Computed values

[r2SCAN] amorphous InGaZnO4, 13 O atoms (those within 4 Å of the defect) at interstitial H (charge -1; as H on metal; nearest metals Zn at 1.6 Å, Zn at 1.8 Å, In at 2.7 Å, In at 2.7 Å and Zn at 3.2 Å) (remark: not checked against measurements; a learned potential made the glass; usually not the lowest form at this charge; includes a lasting rearrangement of the glass; without the cell's charged background, about 0.2 eV higher per unit of positive charge): initial-state ⟨EB(defect) − EB(no defect)⟩ for the O 1s level of the same atoms = -0.12 eV